Formula & Case & Method & Enthalpy relative to hcp [meV atom⁻¹] \\
\hline
body-centered cubic Cu & under an applied pressure of 9 GPa & GFN1-xTB (tight binding) & 25.44 \\